First-principles data

The initial uptake of MoCl5 after the inhibitor butylphosphonic acid (100 Pa; a layer with a one-molecule gap in each cell wherever it stays) on bare Mo(110) versus AlN(0001), with NH2 on three in four of the top Al atoms and NH3 on the rest (precursor at 10 Pa) was studied in transition-state theory on optB88-vdW//r2SCAN+rVV10 (no better than guessing on published processes) (remark: r2SCAN+rVV10 missed its lab check on sticking probabilities; first steps on ideal surfaces, not a film's selectivity; this approach missed its lab check on selectivity), where its log10 of the relative uptake rate on Mo(110) versus AlN at 250 °C equals 2.9.